Simulation summary

Q: What does r²SCAN give for alpha-CO in P213 (at 2 GPa)?
A: The calculated lowest direct bandgap is 6.116 eV.

Task: estimate the optB88-vdW result for C12O12Ru4S4 in I-43m.
Answer: calculated lowest direct bandgap 2.586 eV

Q: What does rVV10 give for C2N2Te3 in Pnma (at 2 GPa)?
A: The calculated lowest direct bandgap is 1.194 eV.

Task: estimate the DD-PBE0 result for SrAg2SeTe in P3m1 (+3% biaxial strain in the (10-10) plane).
Answer: calculated lowest direct bandgap 0.942 eV

Task: estimate the r²SCAN result for TlVF8 in Amm2 (-1% uniaxial strain along [001]).
Answer: calculated lowest direct bandgap 2.664 eV

Task: estimate the GGA-PBEsol result for BaSrMgH6 in P3m1.
Answer: calculated lowest direct bandgap 2.795 eV

Q: What does DFT-LDA give for GeH3Cl in Cmc21 (on the lattice of SiH3Cl)?
A: The calculated lowest direct bandgap is 4.513 eV.

Q: What does evGW0@PBEsol give for SnHg3S4 in P-43m (+2% biaxial strain in the (001) plane)?
A: The calculated lowest direct bandgap is 1.540 eV.